Relaxed structures from a DFT study of these cases:
- bis(cyclopentadienyl)dimethylhafnium adsorbed on a full inhibitor layer of aniline (bound by aniline → C6H6N* + ½ H2; 5.4 per nm²) on bare Cu(111)
- the reaction [C6H6N]* + HfCp2Me2 → Me* + [C6H6N]Hf(C5H5)2Me (HfCp2Me2 = bis(cyclopentadienyl)dimethylhafnium) at a full inhibitor layer of aniline (bound by aniline → C6H6N* + ½ H2; 5.4 per nm²) on bare Cu(111)
- the reaction HfCp2Me2 → HfC11H13* + CH3* (HfCp2Me2 = bis(cyclopentadienyl)dimethylhafnium) at a full inhibitor layer of aniline (bound by aniline → C6H6N* + ½ H2; 5.4 per nm²) on bare Cu(111)
- bis(cyclopentadienyl)dimethylhafnium adsorbed on a full inhibitor layer of aniline (bound by aniline → C6H6N* + ½ H2; 5.4 per nm²), less one molecule per cell, on bare Cu(111)
- the reaction [C6H6N]* + HfCp2Me2 → Me* + [C6H6N]Hf(C5H5)2Me (HfCp2Me2 = bis(cyclopentadienyl)dimethylhafnium) at a full inhibitor layer of aniline (bound by aniline → C6H6N* + ½ H2; 5.4 per nm²), less one molecule per cell, on bare Cu(111)
- the reaction HfCp2Me2 → HfC11H13* + CH3* (HfCp2Me2 = bis(cyclopentadienyl)dimethylhafnium) at a full inhibitor layer of aniline (bound by aniline → C6H6N* + ½ H2; 5.4 per nm²), less one molecule per cell, on bare Cu(111)

They can include metastable forms and reference structures, such as a clean host or a free molecule. Learned potentials proposed many of the starting structures, and made any amorphous part.

A slab (C60Cu108H64HfN8), relaxed in r2SCAN+rVV10 with the first 54 atoms held:
241
Lattice="13.0813 0 0 -6.5407 11.3288 0 0 0 32.5" pbc="T T F"
Cu 2.907 0 6
Cu 7.267 0 6
Cu 11.628 0 6
Cu 0.727 1.259 6
Cu 5.087 1.259 6
Cu 9.448 1.259 6
Cu -1.454 2.518 6
Cu 2.907 2.518 6
Cu 7.267 2.518 6
Cu 0.727 3.776 6
Cu 5.087 3.776 6
Cu 9.448 3.776 6
Cu -1.454 5.035 6
Cu 2.907 5.035 6
Cu 7.267 5.035 6
Cu -3.634 6.294 6
Cu 0.727 6.294 6
Cu 5.087 6.294 6
Cu -1.454 7.553 6
Cu 2.907 7.553 6
Cu 7.267 7.553 6
Cu -3.634 8.811 6
Cu 0.727 8.811 6
Cu 5.087 8.811 6
Cu -5.814 10.07 6
Cu -1.453 10.07 6
Cu 2.907 10.07 6
Cu 1.454 0 8.056
Cu 5.814 0 8.056
Cu 10.174 0 8.056
Cu -0.727 1.259 8.056
Cu 3.634 1.259 8.056
Cu 7.994 1.259 8.056
Cu 1.454 2.518 8.056
Cu 5.814 2.518 8.056
Cu 10.174 2.518 8.056
Cu -0.727 3.776 8.056
Cu 3.634 3.776 8.056
Cu 7.994 3.776 8.056
Cu -2.907 5.035 8.056
Cu 1.454 5.035 8.056
Cu 5.814 5.035 8.056
Cu -0.727 6.294 8.056
Cu 3.634 6.294 8.056
Cu 7.994 6.294 8.056
Cu -2.907 7.553 8.056
Cu 1.454 7.553 8.056
Cu 5.814 7.553 8.056
Cu -5.087 8.811 8.056
Cu -0.727 8.811 8.056
Cu 3.634 8.811 8.056
Cu -2.907 10.07 8.056
Cu 1.454 10.07 8.056
Cu 5.814 10.07 8.056
Cu 8.709 0.007 10.036
Cu 6.518 1.235 10.054
Cu 2.179 1.272 10.147
Cu 10.902 1.254 10.099
Cu 4.348 2.493 10.081
Cu 8.73 2.541 10.091
Cu 2.185 3.765 10.11
Cu 6.497 3.762 10.092
Cu 10.909 3.755 10.102
Cu 0.014 5.039 10.079
Cu 4.322 5.002 10.133
Cu 8.763 5.011 10.142
Cu -2.203 6.325 10.145
Cu 2.181 6.309 10.137
Cu 6.556 6.28 10.092
Cu 0 7.523 10.15
Cu 4.349 7.535 10.085
Cu 8.712 7.531 10.106
Cu -2.159 8.799 10.074
Cu 2.142 8.788 10.104
Cu 4.38 10.029 10.069
Cu -4.356 10.077 10.087
Cu -0.032 10.052 10.078
Cu -6.525 11.312 10.096
Cu -0.025 2.465 10.159
Cu 6.53 8.747 10.159
Cu -2.214 11.275 10.16
Cu 7.266 0.006 12.045
Cu 5.116 1.199 12.04
Cu -1.426 5.08 12.034
Cu -3.589 8.85 12.006
Cu 2.87 10.146 11.985
Cu 9.432 1.222 12.071
Cu 7.271 2.468 12.056
Cu 0.701 3.743 12.056
Cu 7.275 4.942 12.058
Cu 5.114 6.248 12.053
Cu 7.281 9.99 12.078
Cu 5.085 11.306 12.059
Cu 2.865 0.018 12.221
Cu 2.984 2.564 12.162
Cu 5.121 3.748 12.227
Cu 2.854 5.126 12.19
Cu -1.453 7.568 12.219
Cu 2.963 7.655 12.162
Cu 5.14 8.778 12.216
Cu 0.724 8.878 12.163
Cu 0.695 1.219 12.263
Cu 11.609 2.497 12.276
Cu 9.464 3.743 12.262
Cu -3.595 6.292 12.253
Cu 0.719 6.283 12.258
Cu 7.294 7.439 12.289
H -1.434 9.809 13.14
N -0.794 9.052 13.389
N 1.829 0.753 13.842
N 4.022 3.24 13.819
N 3.89 8.527 13.783
N 10.591 3.296 13.863
N 1.848 5.812 13.864
N 8.441 6.885 13.87
H 5.436 0.901 14.016
H 8.825 1.243 14.001
H 7.058 4.53 14.001
H 3.481 9.447 13.955
H 6.716 9.929 13.968
H 0.733 3.345 14.059
H 3.529 4.073 14.134
H 2.31 1.581 14.188
H -1.974 4.111 14.19
H 2.292 6.675 14.167
H -4.25 7.755 14.224
H 5.041 6.142 14.396
H 1.419 8.734 14.804
C -0.714 8.932 14.796
C 9.363 1.461 14.931
C 7.598 4.818 14.913
C -5.745 10.108 14.856
C -4.954 11.257 14.943
C 5.19 1.393 14.966
C 4.471 2.592 14.98
C 10.235 2.553 14.995
C 0.946 3.836 15.013
C 1.492 5.123 15.034
C 8.297 6.026 14.973
C 4.229 8.035 15.051
H -2.824 9.194 15.136
C 4.812 6.78 15.253
C 0.525 8.772 15.422
C -1.856 9.021 15.601
H 6.688 8.297 15.792
H 6.968 3.041 15.921
C 7.249 9.213 15.91
C 7.495 3.98 16.013
H 3.58 9.835 16.032
H 1.818 11.215 15.964
C 9.059 0.709 16.053
C 5.624 0.8 16.143
H 0.28 2.138 16.121
H -0.364 11.201 16.097
C 2.173 0.222 16.185
C 0.688 3.138 16.182
C 4.18 3.154 16.234
C 8.877 6.368 16.206
C 3.985 8.839 16.176
H 2.757 1.126 16.296
C 10.735 2.899 16.258
H 3.605 4.07 16.276
C 1.739 5.696 16.292
H 2.189 6.677 16.342
H -3.632 7.282 16.276
H -1.735 3.789 16.354
C 5.128 6.351 16.534
H 5.603 5.39 16.668
C 0.62 8.712 16.807
C -1.755 8.933 16.982
C -5.198 9.488 17.112
C 8.039 4.356 17.235
C 9.621 1.021 17.286
C 8.73 5.56 17.323
H 1.595 8.614 17.267
C -4.502 10.684 17.254
C 5.343 1.377 17.376
C 10.453 2.134 17.378
C 4.611 2.559 17.409
C 0.931 3.721 17.422
C 1.448 5.011 17.463
C 4.278 8.394 17.454
C 4.849 7.141 17.644
C -0.519 8.781 17.595
H -2.649 9.003 17.587
H 7.859 8.752 17.906
H 7.94 3.707 18.096
H 9.386 0.431 18.164
H -4.006 10.925 18.192
H 5.675 0.902 18.291
H 10.872 2.422 18.336
H 0.716 3.176 18.333
H 9.179 5.865 18.263
H 4.065 9.038 18.301
H 4.364 3.026 18.357
H 1.65 5.491 18.415
H 5.078 6.778 18.637
H -0.448 8.727 18.675
H 5.882 10.622 18.753
H 7.114 8.744 19.671
C 5.793 11.149 19.693
H 1.186 0.927 19.801
H 3.71 0.945 20.007
C 0.232 0.687 20.243
H -1.689 10.976 20.334
H 6.223 6.523 20.376
H 3.772 10.578 20.431
N 7.686 8.75 20.514
Cu -4.03 10.094 20.504
C 3.884 0.067 20.641
C 7.259 6.336 20.625
C 4.681 11.142 20.564
H 7.01 4.212 20.699
C 7.705 5.036 20.819
C 8.133 7.417 20.756
H 4.574 8.322 20.813
C -3.619 7.162 21.106
C 9.03 4.788 21.159
H -2.925 7.994 21.186
H 9.381 3.772 21.297
C -3.178 5.859 21.306
C -0.273 1.201 21.457
H -2.139 5.684 21.559
H 4.011 0.431 21.668
C 11.514 0.656 21.66
C 4.89 8.55 21.838
Hf 6.572 10.072 21.852
H 0.238 1.89 22.112
H 5.213 7.611 22.299
H 3.994 8.881 22.374
H 10.863 0.849 22.5
H -3.637 9.433 23.079
C -4.62 9.652 23.466
H 1.942 0.543 23.578
H 7.526 7.642 23.631
C -5.131 10.945 23.727
C 7.455 8.71 23.77
C 6.632 10.796 24.228
C 6.326 9.418 24.25
H 12.517 0.268 24.535
H 5.391 8.979 24.56

A slab (C43Cu108H45N7), relaxed in r2SCAN+rVV10 with the first 54 atoms held:
203
Lattice="13.0813 0 0 -6.5407 11.3288 0 0 0 32.5" pbc="T T F"
Cu 2.907 0 6
Cu 7.267 0 6
Cu 11.628 0 6
Cu 0.727 1.259 6
Cu 5.087 1.259 6
Cu 9.448 1.259 6
Cu -1.454 2.518 6
Cu 2.907 2.518 6
Cu 7.267 2.518 6
Cu 0.727 3.776 6
Cu 5.087 3.776 6
Cu 9.448 3.776 6
Cu -1.454 5.035 6
Cu 2.907 5.035 6
Cu 7.267 5.035 6
Cu -3.634 6.294 6
Cu 0.727 6.294 6
Cu 5.087 6.294 6
Cu -1.454 7.553 6
Cu 2.907 7.553 6
Cu 7.267 7.553 6
Cu -3.634 8.811 6
Cu 0.727 8.811 6
Cu 5.087 8.811 6
Cu -5.814 10.07 6
Cu -1.453 10.07 6
Cu 2.907 10.07 6
Cu 1.454 0 8.056
Cu 5.814 0 8.056
Cu 10.174 0 8.056
Cu -0.727 1.259 8.056
Cu 3.634 1.259 8.056
Cu 7.994 1.259 8.056
Cu 1.454 2.518 8.056
Cu 5.814 2.518 8.056
Cu 10.174 2.518 8.056
Cu -0.727 3.776 8.056
Cu 3.634 3.776 8.056
Cu 7.994 3.776 8.056
Cu -2.907 5.035 8.056
Cu 1.454 5.035 8.056
Cu 5.814 5.035 8.056
Cu -0.727 6.294 8.056
Cu 3.634 6.294 8.056
Cu 7.994 6.294 8.056
Cu -2.907 7.553 8.056
Cu 1.454 7.553 8.056
Cu 5.814 7.553 8.056
Cu -5.087 8.811 8.056
Cu -0.727 8.811 8.056
Cu 3.634 8.811 8.056
Cu -2.907 10.07 8.056
Cu 1.454 10.07 8.056
Cu 5.814 10.07 8.056
Cu 8.707 0.007 10.033
Cu 6.516 1.238 10.055
Cu 10.904 1.251 10.097
Cu 4.345 2.499 10.081
Cu 8.727 2.542 10.085
Cu 2.182 3.771 10.107
Cu 6.492 3.764 10.094
Cu 10.912 3.751 10.107
Cu 0.015 5.041 10.082
Cu 4.323 5.007 10.136
Cu 8.76 5.008 10.144
Cu -2.207 6.319 10.143
Cu 2.183 6.317 10.13
Cu 6.555 6.283 10.093
Cu 0 7.527 10.134
Cu 4.355 7.542 10.09
Cu 8.71 7.523 10.103
Cu -2.165 8.803 10.065
Cu 2.149 8.793 10.097
Cu 4.387 10.034 10.073
Cu -4.356 10.078 10.081
Cu -0.031 10.055 10.069
Cu -6.52 11.317 10.1
Cu 2.182 1.27 10.16
Cu -0.023 2.462 10.174
Cu 6.531 8.749 10.17
Cu -2.215 11.278 10.161
Cu 7.257 0.01 12.043
Cu 5.109 1.215 12.041
Cu 9.433 1.227 12.049
Cu -1.427 5.079 12.04
Cu -3.606 8.831 11.992
Cu 2.878 10.155 11.978
Cu 7.259 2.473 12.056
Cu 0.698 3.739 12.061
Cu 7.263 4.949 12.056
Cu 5.115 6.259 12.059
Cu 0.744 8.876 12.148
Cu 7.275 10.009 12.082
Cu 5.104 11.313 12.075
Cu 2.967 2.574 12.159
Cu 5.105 3.755 12.244
Cu 2.851 5.14 12.176
Cu 0.722 6.302 12.242
Cu -1.459 7.57 12.184
Cu 2.979 7.675 12.158
Cu -3.66 11.309 12.231
Cu 0.73 1.207 12.309
Cu 11.611 2.486 12.295
Cu 9.464 3.739 12.254
Cu -3.606 6.278 12.268
Cu 7.296 7.455 12.3
Cu 5.154 8.801 12.254
H -1.443 9.872 12.942
N -0.824 9.13 13.277
N 3.956 3.28 13.841
N 1.866 5.867 13.847
N 3.875 8.582 13.795
N 1.985 0.647 13.905
H 8.816 1.134 13.918
N 10.536 3.238 13.883
N 8.434 6.873 13.895
H 7.205 4.423 13.994
H 3.439 9.492 13.954
H 5.197 0.877 14.123
H 0.604 3.474 14.07
H 3.478 4.137 14.117
H 2.353 6.712 14.138
H 2.432 1.523 14.168
H -2.031 4.045 14.232
H -4.212 7.724 14.243
H 7.359 9.551 14.194
H 5.156 6.28 14.437
C -0.905 9.029 14.677
H -3.006 9.473 14.737
C 9.248 1.407 14.888
C 7.59 4.805 14.947
H 1.181 8.618 14.946
C 10.092 2.516 14.997
C 4.364 2.665 15.02
C 0.795 3.996 15.015
C 1.434 5.238 15.021
C 8.219 6.051 15.014
C 1.643 0.006 15.088
C 5.007 1.422 15.054
C 4.186 8.103 15.075
C -5.518 10.084 15.126
C 4.839 6.885 15.289
C -2.129 9.222 15.329
C 0.225 8.744 15.447
H 1.625 11.172 15.855
C 8.841 0.682 15.995
H 6.96 3.041 15.969
H 3.366 9.836 16.047
H -0.086 2.417 16.142
C 7.421 4.014 16.071
C 0.408 3.378 16.193
C 3.828 8.867 16.198
H -0.564 11.259 16.239
C 1.881 0.659 16.327
C 5.427 0.862 16.252
H 2.204 1.694 16.302
C 10.46 2.902 16.294
C 4.106 3.299 16.256
H 3.579 4.245 16.257
C 1.675 5.834 16.27
C 8.661 6.472 16.278
H 2.196 6.782 16.307
H 6.684 8.538 16.313
C 7.158 9.51 16.33
H -2.049 3.812 16.428
H -3.915 7.423 16.359
C 5.11 6.455 16.58
H 5.635 5.521 16.722
C -2.223 9.112 16.709
C 0.128 8.645 16.831
H -3.194 9.206 17.19
C 9.275 1.034 17.268
C 7.84 4.461 17.32
C 10.081 2.161 17.402
C 4.528 2.756 17.448
C 0.644 3.982 17.423
C 1.28 5.218 17.447
C 8.462 5.699 17.411
H 1.019 8.433 17.41
C 1.399 0.11 17.536
C 5.204 1.519 17.478
C 4.091 8.425 17.484
C -1.092 8.815 17.47
C -5.76 10.177 17.533
Cu 3.538 0.127 17.683
C 4.732 7.208 17.686
H 8.965 0.464 18.135
H 7.698 3.838 18.195
H 0.333 3.498 18.342
H 3.81 9.049 18.325
H 1.344 0.736 18.422
H 5.709 1.187 18.375
H 10.394 2.492 18.386
H 4.346 3.294 18.372
H 1.484 5.711 18.392
H 8.812 6.07 18.369
H -1.171 8.731 18.546
H 6.955 9.742 18.454
H 4.955 6.855 18.686
C -2.708 10.944 19.555
H -3.269 10.036 19.799
H -1.652 10.778 19.783
H 3.467 0.425 20.196

A molecule (C17H19HfN), relaxed in r2SCAN+rVV10:
38
C17H19HfN
N -0.5 -1.106 -0.408
C 0.102 -1.419 -1.601
C -0.23 -2.581 -2.324
C 0.386 -2.876 -3.528
C 1.357 -2.032 -4.062
C 1.699 -0.883 -3.359
C 1.088 -0.577 -2.152
H -1.159 -1.825 -0.126
H -0.986 -3.249 -1.924
H 0.105 -3.779 -4.058
H 1.836 -2.267 -5.003
H 2.454 -0.212 -3.753
H 1.373 0.324 -1.617
Hf -0.39 0.434 0.999
C -1.17 1.776 -0.997
C -2.268 1.724 -0.118
C -1.932 2.448 1.052
C -0.623 2.945 0.896
C -0.14 2.511 -0.366
H -1.1 1.288 -1.957
H -3.193 1.197 -0.293
H -2.566 2.583 1.915
H -0.081 3.547 1.608
H 0.827 2.738 -0.788
C 1.983 0.99 1.597
C 1.231 1.185 2.784
C 0.753 -0.075 3.206
C 1.209 -1.046 2.286
C 1.975 -0.391 1.299
H 2.489 1.758 1.033
H 1.06 2.125 3.283
H 0.136 -0.262 4.07
H 0.98 -2.1 2.309
H 2.43 -0.859 0.439
C -2.056 -0.387 2.252
H -2.979 -0.443 1.665
H -2.29 0.196 3.147
H -1.81 -1.398 2.594

A slab (C54Cu108H58HfN7), relaxed in r2SCAN+rVV10 with the first 54 atoms held:
228
Lattice="13.0813 0 0 -6.5407 11.3288 0 0 0 32.5" pbc="T T F"
Cu 2.907 0 6
Cu 7.267 0 6
Cu 11.628 0 6
Cu 0.727 1.259 6
Cu 5.087 1.259 6
Cu 9.448 1.259 6
Cu -1.454 2.518 6
Cu 2.907 2.518 6
Cu 7.267 2.518 6
Cu 0.727 3.776 6
Cu 5.087 3.776 6
Cu 9.448 3.776 6
Cu -1.454 5.035 6
Cu 2.907 5.035 6
Cu 7.267 5.035 6
Cu -3.634 6.294 6
Cu 0.727 6.294 6
Cu 5.087 6.294 6
Cu -1.454 7.553 6
Cu 2.907 7.553 6
Cu 7.267 7.553 6
Cu -3.634 8.811 6
Cu 0.727 8.811 6
Cu 5.087 8.811 6
Cu -5.814 10.07 6
Cu -1.453 10.07 6
Cu 2.907 10.07 6
Cu 1.454 0 8.056
Cu 5.814 0 8.056
Cu 10.174 0 8.056
Cu -0.727 1.259 8.056
Cu 3.634 1.259 8.056
Cu 7.994 1.259 8.056
Cu 1.454 2.518 8.056
Cu 5.814 2.518 8.056
Cu 10.174 2.518 8.056
Cu -0.727 3.776 8.056
Cu 3.634 3.776 8.056
Cu 7.994 3.776 8.056
Cu -2.907 5.035 8.056
Cu 1.454 5.035 8.056
Cu 5.814 5.035 8.056
Cu -0.727 6.294 8.056
Cu 3.634 6.294 8.056
Cu 7.994 6.294 8.056
Cu -2.907 7.553 8.056
Cu 1.454 7.553 8.056
Cu 5.814 7.553 8.056
Cu -5.087 8.811 8.056
Cu -0.727 8.811 8.056
Cu 3.634 8.811 8.056
Cu -2.907 10.07 8.056
Cu 1.454 10.07 8.056
Cu 5.814 10.07 8.056
Cu 6.539 1.206 10.1
Cu 10.895 1.226 10.068
Cu 2.174 1.278 10.11
Cu -0.005 2.484 10.1
Cu 4.353 2.497 10.086
Cu 8.712 2.514 10.062
Cu 2.172 3.774 10.1
Cu 6.491 3.753 10.098
Cu 10.903 3.761 10.067
Cu 4.317 5.001 10.131
Cu 8.73 5.038 10.09
Cu 0.009 5.058 10.084
Cu -2.211 6.293 10.107
Cu 2.185 6.312 10.134
Cu 6.551 6.282 10.091
Cu 4.355 7.537 10.093
Cu -2.182 8.799 10.078
Cu 2.172 8.794 10.11
Cu 4.387 10.024 10.09
Cu -4.364 10.055 10.113
Cu -6.522 11.313 10.102
Cu -2.223 11.305 10.124
Cu 2.151 11.32 10.072
Cu -4.359 7.561 10.156
Cu 0.03 7.556 10.163
Cu 6.526 8.742 10.179
Cu -0.023 10.048 10.151
Cu 7.26 4.941 12.049
Cu 5.106 6.226 12.048
Cu 2.944 10.134 12.01
Cu 5.105 1.213 12.07
Cu 9.454 1.27 12.079
Cu 7.284 2.471 12.061
Cu 11.597 2.487 12.097
Cu 2.951 2.579 12.142
Cu 0.672 3.741 12.057
Cu 9.464 3.735 12.089
Cu -1.479 5.006 12.061
Cu -1.428 7.514 12.08
Cu 7.225 9.994 12.096
Cu 5.086 11.318 12.089
Cu 2.797 0.089 12.155
Cu 0.669 1.276 12.227
Cu 5.11 3.739 12.244
Cu 2.795 5.092 12.174
Cu -3.602 6.265 12.236
Cu 2.981 7.595 12.18
Cu -3.588 8.825 12.168
Cu -1.494 10.05 12.16
Cu 7.27 0.001 12.256
Cu 0.694 6.318 12.253
Cu 7.298 7.416 12.294
Cu 0.793 8.834 12.261
Cu 5.126 8.759 12.3
N 1.813 0.766 13.819
N 3.968 3.268 13.805
N -2.617 9.63 13.786
H 8.262 4.126 13.859
H -0.653 4.235 13.938
N 1.607 5.738 13.906
N 8.505 6.82 13.9
N 3.962 8.21 13.859
N 0.753 10.168 13.874
H -5.306 9.488 13.996
H -3.07 10.519 14.002
H 9.534 0.346 14.108
H 3.359 4.033 14.101
H 5.381 5.873 14.05
H 2.219 1.62 14.191
H 3.502 9.059 14.185
H -0.172 9.884 14.19
H 6.285 1.933 14.274
H 2.261 6.431 14.263
H -1.501 7.201 14.306
H -4.267 7.721 14.256
C -5.687 10.086 14.828
C 1.14 0.124 14.868
C -0.183 4.379 14.916
C 8.394 4.561 14.858
C 4.371 2.618 14.991
C 0.982 5.152 15.015
C 8.49 5.948 15
C 5.013 6.285 14.996
C 4.297 7.486 15.015
C -2.268 9.091 15.033
C 1.496 10.423 15.035
C 2.632 11.245 15.045
C 5.598 1.963 15.121
C -1.692 7.825 15.184
H 8.424 2.633 15.771
H 6.575 8.378 15.822
H -1.727 3.282 15.902
C 8.472 3.701 15.941
C 6.757 9.443 15.88
C 0.752 0.837 16.011
H 2.608 3.228 16.045
C -0.804 3.837 16.031
H 0.933 1.901 16.059
C 3.548 2.697 16.123
H 5.897 4.688 16.113
H -2.936 10.846 16.095
C 9.812 0.255 16.23
H 10.683 0.899 16.191
C 5.326 5.607 16.166
C -2.513 9.851 16.192
C 5.996 1.452 16.349
C 1.504 5.348 16.306
C 8.632 6.444 16.307
C 3.913 7.984 16.269
H 3.379 8.92 16.318
H 0.204 9.253 16.294
C 1.061 9.911 16.271
H 6.972 1 16.441
H 2.407 5.933 16.425
C -1.403 7.326 16.445
H -0.996 6.332 16.538
H 8.721 7.515 16.46
C 6.389 10.161 17.009
C 0.12 0.196 17.063
C 8.621 4.208 17.227
C 3.94 2.17 17.344
C -0.27 4.036 17.3
C 0.893 4.794 17.422
C 8.693 5.588 17.396
C 4.931 6.111 17.401
C 4.225 7.308 17.439
C -2.203 9.353 17.447
C 5.178 1.55 17.467
C 1.687 10.269 17.454
C 2.792 11.119 17.45
C -1.653 8.082 17.585
H 5.89 9.661 17.828
H -0.171 0.778 17.93
H 8.678 3.539 18.077
H 3.277 2.253 18.199
H -0.764 3.629 18.175
H 5.181 5.574 18.308
H -2.395 9.974 18.316
H 9.814 0.081 18.377
H 5.506 1.152 18.42
H 1.331 4.97 18.398
H 8.81 6.011 18.388
H 3.892 7.724 18.386
H 1.3 9.877 18.39
H -1.428 7.676 18.563
H -4.654 8.922 18.55
H 1.854 0.161 19.243
H 6.163 7.771 19.373
C -4.807 8.443 19.505
H 4.736 9.87 19.721
C 7.072 7.854 19.949
H 12.362 0.967 20.123
C 2.063 0.096 20.317
H -3.41 11.196 20.415
C -3.854 8.32 20.543
H -2.845 8.703 20.525
H 1.899 1.092 20.742
C 5.061 10.274 20.667
C 12.154 0.229 20.88
C 7.278 7.371 21.266
Hf -5.668 9.858 21.401
C 8.617 7.652 21.626
H 6.552 6.858 21.878
C 4.98 9.621 21.924
H 4.593 8.629 22.099
C 12.426 0.364 22.258
H -4.001 7.421 22.572
H -0.189 1.214 22.73
C 5.488 10.501 22.905
H -3.529 9.917 23.229
C -4.605 10.076 23.364
H -4.744 11.084 23.768
H 5.586 10.291 23.958
H -4.931 9.376 24.142
